Computed values

Calculations on pseudomorphic Fe on Mo(110) with r2SCAN+rVV10 yield an ε∥ vs. own bcc (110) (+ tensile, − compressive) of 10.1 %.

With transition-state theory on rev-vdW-DF2//r2SCAN+rVV10, we obtain for MoOF4 adsorbed on a full inhibitor layer of (dimethylamino)trimethylsilane (bound by SiMe3(NMe2) + H* → SiC3H9* + C2H7N; 2.8 per nm²) on amorphous SiO2 with 4.1 OH per nm² (1.45 nm² cell, gas at 10 Pa) (remark: not checked against measurements; one patch of a glass that a learned potential made; the slab has a lower form; with estimated vibrations) a log10(equilibrium coverage) of the molecularly adsorbed species at 400 °C, as a fraction of sites and with reactions neglected of -9.9.

With HSE06, we obtain for near-interface Si dangling bond (back bonds: 2 Si, 1 O) in a HfO₂/SiO₂/Si(001) stack (0.6 Å into the Si from interface 1, the upper (001) face of Si against SiO2) (remark: one site in one model; this method missed its lab check) an isotropic part of the 29Si hyperfine tensor at the atom with the largest spin, charge state 0 of -464.3 MHz.

Calculations on Si substituting for Ni at the Σ5 (210)[001] symmetric tilt grain boundary in NiAl with the CsCl structure (most stable site, one solute atom per 0.73 nm²) with r²SCAN yield a minimum Si-Ni distance from the solute of 2.27 angstrom, a minimum Si-Al distance from the solute of 2.50 angstrom, a q_Bader of the Si solute of -0.94 e and a Voronoi volume VV of solute Si of 12.6 Å3.

With ωB97M(2)//PBE0-D3(BJ), we obtain for the gas-phase reaction Ni(CH2CHCH2)Cp → NiCp + CH2CHCH2 (remark: not checked against measurements; far from the other functionals) a reaction enthalpy ΔrH at T = 298 K of 412.5 kJ mol⁻¹.

Calculations on C₂H₂(a) → CHC(a) + H(a) on Al₃Sc(111)-Al/Sc with harmonic transition-state theory on optB88-vdW//rev-vdW-DF2 (remark: the same calculation in rev-vdW-DF2 missed its lab check on barriers) yield a log10 of the forward rate coefficient in s⁻¹ at 200 °C of -0.7, a log10 of the forward rate coefficient in s⁻¹ at 300 °C of 1.8, a log10 of the forward rate coefficient in s⁻¹ at 400 °C of 3.5, a log10 of the reverse reaction rate per site in s⁻¹ at unit coverages and 300 °C of 3.8 and a log10 of the reaction probability per gas-surface collision at 300 °C of 0.0.

Calculations on the reaction Ge (adatom) + Ga (top layer) → Ge (top layer) + Ga (adatom) (an adatom's exchange into the top layer) on clean (112̄0) surface of GaN (1.14 nm² cell) with transition-state theory on RPBE//r2SCAN+rVV10 (remark: not checked against measurements) yield a log₁₀ of the first-order rate constant for barrier crossing at 700 °C, in s⁻¹ of 7.8, a log₁₀ of the first-order rate constant for barrier crossing at 900 °C, in s⁻¹ of 8.7 and a log₁₀ of the first-order rate constant for barrier crossing at 1100 °C, in s⁻¹ of 9.4.

Calculations on an O atom (neighbours Zn at 1.89 Å (which has 4 O), In at 2.06 Å (5 O), In at 2.14 Å (5 O), In at 2.52 Å (6 O); 3.4 Å from the defect) at an O vacancy (charge 0; the missing O was bonded to 2 In, 1 Ga and 1 Zn; nearest metals In at 1.5 Å, In at 1.7 Å, Ga at 2.3 Å, Zn at 2.9 Å and Ga at 3.4 Å) in non-crystalline In–Ga–Zn oxide with [In]:[Ga]:[Zn] = 3:1:2 with r2SCAN with half a core hole (remark: such values missed their lab check; a learned potential made the glass; includes a lasting rearrangement of the glass) yield an O K-edge absorption onset shift relative to the same atom without the defect of -0.23 eV and an O K-edge XANES centroid shift (same atom, with defect minus without) of 0.12 eV.